DFT results

ZnMn3O6 [P21/c] by r²SCAN+U → energy above the hull (EAH) 90 meV atom⁻¹, ρ_calc 5.37 g cm⁻³
Pt2BiLiO4 [P4/nmm] by DFT-r2SCAN → cell volume per atom 13.0 Å³/atom
Ir2RuLa4 [C2/m] by DFT-r2SCAN → rigidity modulus 19.7 GPa, Young's modulus 53.8 GPa, Poisson coefficient 0.37, ρ_calc 9.68 g cm⁻³, bulk modulus of elasticity 61.5 GPa, universal anisotropy index (5G_V/G_R + K_V/K_R − 6) 1.0
KTlPbS2 [C2/m] by r²SCAN+rVV10 → Bader partial charge averaged over K sites 0.79 e, Bader partial charge averaged over Tl sites 0.45 e, Bader partial charge averaged over Pb sites 0.89 e, Bader partial charge averaged over S sites -1.06 e